Simulation summary

Within r2SCAN+rVV10, the reaction Si-O-H* + Ti(OMe)4 → Si-O-Ti(OMe)3* + MeOH (next cycle's ligand exchange; following O-H* + SiCl4 → O-SiCl3* + HCl and then O-SiCl3* + H2O → O-SiCl2(OH)* + HCl and then O-SiCl2(OH)* + H2O → O-SiCl(OH)2* + HCl and then O-SiCl(OH)2* + H2O → O-Si(OH)3* + HCl; the grafted Si is bonded to one O of the surface) on α-cristobalite SiO2(101) slab with 4.9 single Si–OH groups per square nanometer of surface (1.63 nm² cell) (remark: this method missed its lab check on barriers) is found to have a barrier height ΔE‡ referenced to the adsorbed reactant state of 0.29 eV, a barrier height measured from the separated reactants of -0.98 eV, a transition-state energy relative to the adsorbed products of 0.42 eV and an overall E_a (max. rise from any state to a later state, incl. desorption) of 0.80 eV.